Calculated properties

formula & space group & method & exfoliation energy (E$_{exf}$) [meV/Å^2] \\
\hline
KSn$_4$S$_8$ & C2/m & r²SCAN+rVV10 & 17.5 \\